Simulation summary

Compound & Symmetry & Theory & Result \\
\hline
monoclinic RhCu$_{4}$ & C2/m & DFT-r2SCAN & DOS within ~0.4 eV of E$_{F}$ 0.571 states/eV per atom; highest Gamma-point phonon wavenumber of the calculated cell 270.0 cm^-1 \\
monoclinic GaB$_{4}$As$_{5}$ & Cm & DFT-r2SCAN & theoretical energy band gap 0.8 eV \\